DFT results

crystal	case	theory	⁶⁷Zn quadrupolar coupling constant C_Q [MHz]	integrated spin magnetization in the atom's Voronoi volume [electrons]
wurtzite zinc monoxide	Te substituting for O (Te_O), charge +1, spin 1/2, about C1 symmetry, nucleus: Zn with 3 O at 1.93 to 1.94 Å and 1 Te at 2.53 Å, 2.53 Å from the atom with the most spin	DD-PBE0 on HSE06 geometries	33.8	0.035